crystal & symmetry & system & theory & remark & result \\
\hline
As₃Ga₈P₅ & #156 & Ge_Ga (site 2 of 8), 1-in-24 replacement & HSE06 & doubtful: it includes the strain energy of another functional's geometry & energy of substitution 1.87 eV \\
Ca3Ir2Si4 & C2/m & neutral Ir-on-Ca antisite (15-fold site), 27-atom cell, from the pure elements & r2SCAN & - & ΔE_f 2.20 eV \\
Cl₆HgRbTl & #149 & neutral Oᵢ, 27-atom supercell, referenced to the pure elements & r2SCAN & - & ΔE_f 0.75 eV \\
Be₂CdS₄Te₄Zn₅ & #8 & - & r2SCAN & - & m_e* 0.19 mₑ \\
BaGeLi₂O₄ (100) surface & #121 & d_slab = 13.4 Å & BEEF-vdW & - & ionization potential (IP) 6.08 eV \\
K3ReH6 & Fm-3m & (110) surface, 9.0 Å film & PBEsol & - & maximum spin magnetic moment on a single atom 1.188 μB \\
ZrPt2Se4Te2 & P3m1 & - & HSE06+D3(BJ) & - & density of states within about 0.4 eV of the Fermi energy 0.135 states/eV per atom \\
Sr3CoC3N3 & P63/m & (0001) surface, 8.0 Å film & N12-SX & doubtful: it includes the strain energy of another functional's geometry & surface energy σ 0.65 J m-2 \\
Cd₅S₄Te₂Zn & #156 & Br_Te (site 2 of 2), 1-in-8 replacement & HSE06 & - & theoretical maximum bandgap in the neighbourhood of the Fermi energy 0.928 eV; theoretical E_gap (HOMO-LUMO) 0.000 eV \\
cubic double perovskite strontium aluminum niobate & - & Zn_Al, 1-in-4 replacement & AM05 & doubtful: it includes the strain energy of another functional's geometry & energy of substitution 6.21 eV \\
S₆Sn₂Zr & #162 & two-dimensional structure, thickness 1 layer & PET-OMAD-S+D3(BJ) (machine-learned potential) & - & formation enthalpy -0.77 eV atom⁻¹ \\
FePt3 & P4/mmm & Sb substituting for Fe, 1 in 8 & r2SCAN & - & energy of substitution 0.56 eV \\
Sr4Mg3Ag & P4/mmm & (110) surface, 5.7 Å film & PBEsol & - & work function 2.67 eV \\
RbCrI3 & P-1 & neutral Rb vacancy, 30-atom cell & LDA+U & - & net μ_spin per cell 23 μB; maximum spin magnetic moment on a single atom 3.837 μB \\
C₂Hf₃N₄Ti₃ & #99 & - & vdW-DF2 & - & density of states within about 0.4 eV of the Fermi energy 0.318 states/eV per atom \\
O₄PuSr & #166 & Ta_Pu, doped with 25% tantalum & PBEsol & - & net μ_spin per cell 5 μB; maximum spin magnetic moment on a single atom 1.772 μB \\
PdPt₂Te₆ (101̄0) surface & #162 & d_slab = 12.1 Å & HSE12s & doubtful: it includes the strain energy of another functional's geometry & surface energy σ 0.79 J m-2 \\
ThIr2Ge2 & Cmme & Sn substituting for Ge (5-fold site), 1 in 12 & PBEsol & - & energy of substitution 0.96 eV \\
MnP-type platinum silicide & - & Na_Si, 1-in-16 replacement & PBEsol & - & energy of substitution 0.88 eV \\
CrN2 & P63/mmc & neutral Cr vacancy, 54-atom cell & PBEsol & doubtful & net μ_spin per cell 0.158 μB; maximum spin magnetic moment on a single atom 0.010 μB \\
CoCu₇ (010) surface & #11 & d_slab = 6.2 Å & PBEsol & doubtful: the result may have an error that comes from the set-up or the analysis & maximum spin magnetic moment on a single atom 1.694 μB \\
CrCuAl & P4/nmm & Ga substituting for Al, 1 in 8 & optB86b-vdW & - & density of states within about 0.4 eV of the Fermi energy 0.464 states/eV per atom \\
Hf2Zr5C3N4 & Cm & neutral Zr vacancy (site 2 of 5), 42-atom cell & PBEsol & - & density of states within about 0.4 eV of the Fermi energy 0.241 states/eV per atom \\
Au₂BaBiIn (100) surface & #119 & d_slab = 7.0 Å & HSE06 & - & work function 3.66 eV \\